DFT results

Compound, System, Functional, Remark, Result
the intermediate in the aqueous oxidation of the Si-Si bond of SiH(OH)-SiH2 in the ring SiH(OH)(SiH2)3 (a cluster model of amorphous silicon) by HO2⁻, "3 further explicit waters, etchant at 1 mol/L, multistep oxidation; at this point: adduct", ωB97M-V/SMD//B3LYP-D4, -, Wiberg bond order between the central Si and the leaving Si 0.69; IAO partial charge of the central Si 0.93 e; charge of the departing Si atom in the intrinsic atomic orbital basis -0.03 e
polar orthorhombic (Pca21) ZrO2 with Cr on 12.5% of the cation sites and compensating vacancies on 3.12% of the O sites, "stress-free, one quasi-random Zr28Cr4O62 cell, uniform polarization reversal through the tetragonal structure", DFT-LDA, the same calculation in r2SCAN+rVV10 missed its lab check; the tetragonal structure is distorted; real films switch at far lower fields, "intrinsic coercive field for forward switching, from the steepest slope of the energy path 30.6 MV/cm; theoretical intrinsic coercivity from the steepest slope of the polarization-reversal path, backward 22.6 MV/cm"
breaking of the Si-N bond by F⁻(aq) in silicon nitride modeled as the cluster Si(NH2)2F-NHSiH3, "2 extra explicit H2O, [etchant] = 1 M, associative pathway", LC-ωPBE-D3(BJ)/SMD//B3LYP-D4, "this method missed its lab check; in ωB97M-V/SMD it lies below a neighboring minimum, so is no barrier from that side", TS4 Gibbs energy ΔG referenced to the separate reactants at 25 °C (transfer of hydrogen) 54.0 kJ mol⁻¹
substitutional Cl at the O site in a-InGaZnO with In:Ga:Zn = 1:1:2, averaged over sites, hybrid DFT (HSE06), a learned potential made the glass; not checked against measurements; the sites that gave a value needn't be typical, "O vacancy filling energy relative to ½Cl2 (q = 0 empty, q = +1 filled, EF at the CBM, negative if exothermic) -1.49 eV"
the aqueous cleavage of the Si-Si bond of SiH3-SiH3 (a cluster model of silicon) by water (helped by F⁻), "3 further explicit waters, etchant at 1 mol/L, direct path with no adduct", r²SCAN-D4/SMD//B3LYP-D4, "this method missed its lab check; the change with temperature is unreliable; rough, as its top isn't a saddle", log10(k_Eyring/s⁻¹) per bond at 80 °C with 1 mol/L etchant -4.5
atomic N adsorbed on Ru/Si-terminated CsCl-type RuSi(110), -, RPBE//rev-vdW-DF2, the same calculation in rev-vdW-DF2 missed its lab check, formation energy relative to NH3(g) and H2(g) 1.24 eV
gas-phase reaction InFCl2 → InFCl + Cl, -, CCSD(T)//PBE0-D3(BJ), not checked against measurements, BDE_298 351.4 kJ mol⁻¹
gas-phase reaction CH3CH(OH)CH2NCH2 → CH3CHCHNCH2 + H2O, -, transition-state theory on CCSD(T)//PBE0-D3(BJ) with Lindemann falloff, the same calculation in ωB97M-V missed its lab check on main-group rates, log10 of the rate constant in s⁻¹ at 300 °C in 100 Pa of N2 -10.9